Simulation summary

- knock-on displacement of Cd in GaP at a strain of +0.7%: VASP (LDA) threshold displacement energy (TDE) 9.11 eV, incident-electron energy threshold for knock-on damage 348 keV, E_f(FP) 4.51 eV, energy barrier for return 0.291 eV
- Si: silicon with 1 Pt and 3 H added, in charge state +1, structure 6f0e5d: our DFT code (PBEsol) E − E_start 0.22 eV
- ordered Zr0.5Ti0.5O (10-10) surface in P-6: r²SCAN surface energy σ 1.9 J m-2
- cubic GaN, doped with 10^17 cm⁻³ Mg, grown at 750 °C with anion share 1 and 10^−2 bar of hydrogen: our DFT code (r²SCAN) (remark: hydrogen from H2 or its compound with the anion, whichever gives it the lower chemical potential) position of the Fermi level at 300 K 0.184 eV